Simulation summary

crystal & functional & remark & result \\
\hline
amorphous Sn42Ga38Zn20 oxide & r²SCAN+rVV10 & a learned potential made the glass & Born effective charge averaged over Ga atoms 3.00 e; Born effective charge averaged over O atoms -2.04 e; Born effective charge averaged over Sn atoms 4.03 e; Born effective charge averaged over Zn atoms 2.21 e \\
a-Sb37Se8Te55 & r²SCAN with HSE06's shift & a learned potential made the glass; this method failed a lab check: Tauc gap, between like materials & computed E_Tauc 0.709 eV \\